{"formula": "gaseous CH2CCHCCH", "case": "10 Pa in 100 Pa of N2", "xc": "unimolecular rate theory on ωB97M(2)//PBE0-D3(BJ)", "remark": "the same calculation in ωB97M-V missed its lab check on main-group rates; faster routes may be missing", "log10 of an upper bound on the total one-step unimolecular decomposition rate in s⁻¹ at 100 °C": -32.5, "log10 of an upper bound on the total one-step unimolecular decomposition rate in s⁻¹ at 200 °C": -22.0, "log10 of an upper bound on the total one-step unimolecular decomposition rate in s⁻¹ at 300 °C": -15.2, "log10 of an upper bound on the total one-step unimolecular decomposition rate in s⁻¹ at 400 °C": -10.4, "temperature at which the maximum estimate of the total one-step unimolecular dissociation rate reaches 0.01 s⁻¹ [°C]": 695}
{"formula": "gaseous Pt(CH2CHCH2)2", "case": "10 Pa in 100 Pa of N2", "xc": "unimolecular rate theory on ωB97M(2)//PBE0-D3(BJ)", "remark": "the same calculation in ωB97M-V missed its lab check on main-group rates", "log10 of an upper bound on the total one-step unimolecular decomposition rate in s⁻¹ at 100 °C": -20.2, "log10 of an upper bound on the total one-step unimolecular decomposition rate in s⁻¹ at 200 °C": -11.7, "log10 of an upper bound on the total one-step unimolecular decomposition rate in s⁻¹ at 300 °C": -6.2, "log10 of an upper bound on the total one-step unimolecular decomposition rate in s⁻¹ at 400 °C": -2.3, "temperature at which the maximum estimate of the total one-step unimolecular dissociation rate reaches 0.01 s⁻¹ [°C]": 410}
{"formula": "gaseous HCl", "case": "10 Pa in 100 Pa of N2", "xc": "unimolecular rate theory on PBE0-D3(BJ)", "remark": "the same calculation in ωB97M-V missed its lab check on main-group rates", "log10 of an upper bound on the total one-step unimolecular decomposition rate in s⁻¹ at 100 °C": -51.6, "log10 of an upper bound on the total one-step unimolecular decomposition rate in s⁻¹ at 200 °C": -39.3, "log10 of an upper bound on the total one-step unimolecular decomposition rate in s⁻¹ at 300 °C": -31.2, "log10 of an upper bound on the total one-step unimolecular decomposition rate in s⁻¹ at 400 °C": -25.6}
{"formula": "gaseous HN(CH3)2", "case": "10 Pa in 100 Pa of N2", "xc": "unimolecular rate theory on ωB97M(2)//PBE0-D3(BJ)", "remark": "the same calculation in ωB97M-V missed its lab check on main-group rates", "log10 of an upper bound on the total one-step unimolecular decomposition rate in s⁻¹ at 100 °C": -29.4, "log10 of an upper bound on the total one-step unimolecular decomposition rate in s⁻¹ at 200 °C": -19.3, "log10 of an upper bound on the total one-step unimolecular decomposition rate in s⁻¹ at 300 °C": -12.8, "log10 of an upper bound on the total one-step unimolecular decomposition rate in s⁻¹ at 400 °C": -8.4, "temperature at which the maximum estimate of the total one-step unimolecular dissociation rate reaches 0.01 s⁻¹ [°C]": 645}
{"formula": "gaseous CH2CHCCH", "case": "10 Pa in N2 diluent (100 Pa)", "xc": "unimolecular rate theory on ωB97M(2)//PBE0-D3(BJ)", "remark": "the same calculation in ωB97M-V missed its lab check on main-group rates; faster routes may be missing", "log10 of an upper bound on the total one-step unimolecular decomposition rate in s⁻¹ at 100 °C": -42.5, "log10 of an upper bound on the total one-step unimolecular decomposition rate in s⁻¹ at 200 °C": -29.9, "log10 of an upper bound on the total one-step unimolecular decomposition rate in s⁻¹ at 300 °C": -21.7, "log10 of an upper bound on the total one-step unimolecular decomposition rate in s⁻¹ at 400 °C": -15.9}
{"formula": "gaseous IrF4", "case": "10 Pa in N2 diluent (100 Pa)", "xc": "unimolecular rate theory on r²SCAN-D4//PBE0-D3(BJ)", "remark": "the same calculation in ωB97M-V missed its lab check on main-group rates", "log10 of an upper bound on the total one-step unimolecular decomposition rate in s⁻¹ at 100 °C": -41.9, "log10 of an upper bound on the total one-step unimolecular decomposition rate in s⁻¹ at 200 °C": -29.8, "log10 of an upper bound on the total one-step unimolecular decomposition rate in s⁻¹ at 300 °C": -22.1, "log10 of an upper bound on the total one-step unimolecular decomposition rate in s⁻¹ at 400 °C": -16.7}
{"formula": "gaseous Al(CH3)2Cp", "case": "10 Pa in N2 diluent (100 Pa)", "xc": "unimolecular rate theory on ωB97M-V//PBE0-D3(BJ)", "remark": "this method missed its lab check on main-group rates", "log10 of an upper bound on the total one-step unimolecular decomposition rate in s⁻¹ at 100 °C": -27.1, "log10 of an upper bound on the total one-step unimolecular decomposition rate in s⁻¹ at 200 °C": -18.2, "log10 of an upper bound on the total one-step unimolecular decomposition rate in s⁻¹ at 300 °C": -11.8, "log10 of an upper bound on the total one-step unimolecular decomposition rate in s⁻¹ at 400 °C": -7.2, "temperature at which the maximum estimate of the total one-step unimolecular dissociation rate reaches 0.01 s⁻¹ [°C]": 565}
{"formula": "gaseous CH3C(O)CHCO", "case": "10 Pa in N2 diluent (100 Pa)", "xc": "unimolecular rate theory on CCSD(T)//PBE0-D3(BJ)", "remark": "the same calculation in ωB97M-V missed its lab check on main-group rates; faster routes may be missing; the fastest channel needs a change of spin, so may be far slower; a ground state's spin is unsure", "log10 of an upper bound on the total one-step unimolecular decomposition rate in s⁻¹ at 100 °C": -24.4, "log10 of an upper bound on the total one-step unimolecular decomposition rate in s⁻¹ at 200 °C": -15.3, "log10 of an upper bound on the total one-step unimolecular decomposition rate in s⁻¹ at 300 °C": -9.5, "log10 of an upper bound on the total one-step unimolecular decomposition rate in s⁻¹ at 400 °C": -5.4, "temperature at which the maximum estimate of the total one-step unimolecular dissociation rate reaches 0.01 s⁻¹ [°C]": 520}
{"formula": "gaseous AlH2(iPr-amd)", "case": "10 Pa in 100 Pa of N2, iPr-amd: N,N'-diisopropylacetamidinate", "xc": "unimolecular rate theory on ωB97M-V//PBE0-D3(BJ)", "remark": "this method missed its lab check on main-group rates", "log10 of an upper bound on the total one-step unimolecular decomposition rate in s⁻¹ at 100 °C": -18.8, "log10 of an upper bound on the total one-step unimolecular decomposition rate in s⁻¹ at 200 °C": -12.1, "log10 of an upper bound on the total one-step unimolecular decomposition rate in s⁻¹ at 300 °C": -7.8, "log10 of an upper bound on the total one-step unimolecular decomposition rate in s⁻¹ at 400 °C": -4.6, "temperature at which the maximum estimate of the total one-step unimolecular dissociation rate reaches 0.01 s⁻¹ [°C]": 500}
{"formula": "gaseous MoCl4", "case": "10 Pa in N2 diluent (100 Pa)", "xc": "unimolecular rate theory on r²SCAN-D4//PBE0-D3(BJ)", "remark": "the same calculation in ωB97M-V missed its lab check on main-group rates", "log10 of an upper bound on the total one-step unimolecular decomposition rate in s⁻¹ at 100 °C": -32.8, "log10 of an upper bound on the total one-step unimolecular decomposition rate in s⁻¹ at 200 °C": -22.6, "log10 of an upper bound on the total one-step unimolecular decomposition rate in s⁻¹ at 300 °C": -16.1, "log10 of an upper bound on the total one-step unimolecular decomposition rate in s⁻¹ at 400 °C": -11.7}
{"formula": "gaseous AlBr3", "case": "10 Pa in 100 Pa of N2", "xc": "unimolecular rate theory on ωB97M(2)//PBE0-D3(BJ)", "remark": "the same calculation in ωB97M-V missed its lab check on main-group rates", "log10 of an upper bound on the total one-step unimolecular decomposition rate in s⁻¹ at 100 °C": -42.5, "log10 of an upper bound on the total one-step unimolecular decomposition rate in s⁻¹ at 200 °C": -30.8, "log10 of an upper bound on the total one-step unimolecular decomposition rate in s⁻¹ at 300 °C": -23.3, "log10 of an upper bound on the total one-step unimolecular decomposition rate in s⁻¹ at 400 °C": -18.1}
{"formula": "gaseous Rh(cod)Cp", "case": "10 Pa in 100 Pa of N2, cod: 1,5-cyclooctadiene", "xc": "unimolecular rate theory on r²SCAN-D4//PBE0-D3(BJ)", "remark": "the same calculation in ωB97M-V missed its lab check on main-group rates; faster routes may be missing; the fastest channel needs a change of spin, so may be far slower", "log10 of an upper bound on the total one-step unimolecular decomposition rate in s⁻¹ at 100 °C": -31.9, "log10 of an upper bound on the total one-step unimolecular decomposition rate in s⁻¹ at 200 °C": -21.1, "log10 of an upper bound on the total one-step unimolecular decomposition rate in s⁻¹ at 300 °C": -14.0, "log10 of an upper bound on the total one-step unimolecular decomposition rate in s⁻¹ at 400 °C": -8.9, "temperature at which the maximum estimate of the total one-step unimolecular dissociation rate reaches 0.01 s⁻¹ [°C]": 605}